First-principles data

- HgIn4SnS8 (space group R3m): DFT-r2SCAN principal EFG component V<sub>zz</sub> at the Sn site -3.46 ×10²¹ V/m², asymmetry parameter of the electric field gradient at Sn 0.00
- AgSe<sub>2</sub>Cl (space group P2<sub>1</sub>/c): r2SCAN+rVV10 density-of-states mass m<sub>d</sub>* for holes 4.5 m_0, hole effective density of states (Nv) at 300 K 2.4e+20 per cm³, ΔE(VB1–VB2) 0.00 eV